Calculated properties

| compound | space group | functional | MLIP-relaxed volume [Å3/atom] | E_f (MLIP energies, MLIP-relaxed geometries) [eV/atom] | machine-learned force field energy above the hull of competing phases at MLFF-optimised geometries [meV/atom] |
|---|---|---|---|---|---|
| Na₂Ba₃H₈ | No. 139 | the learned potential PET-MAD, at its own relaxed structure and not DFT's | 17.51 | -0.480 | 61 |
| CsLaSnH | Cmcm | the learned potential PET-MAD, at its own relaxed structure and not DFT's | 32.06 | -0.528 | 108 |